Calculations on AlGaFeSe<sub>4</sub> (space group I-4, no. 82) with HSE06 yield a computed smallest direct gap of 2.82 eV and a computed band gap including spin-orbit coupling of 2.77 eV.